{"compound": "trigonal FORu", "space_group": "P3m1", "method": "r²SCAN+rVV10", "magnetization M [μB/atom]": 0.33}
{"compound": "monoclinic Al2As2Cs2S", "space_group": "C2/m", "method": "mBJ", "directional harmonic mean hole mass ⟨1/m_h*⟩⁻¹ [m_e]": 0.659}